First-principles data

At the PBEsol at r2SCAN's lattice level, S on the Si site in 4H-silicon carbide [P63mc, hexagonal] (4H host, C1-symmetric defect of net charge -2) shows an average S–C bond length over 2 bonds to the defect S of 1.895 angstrom.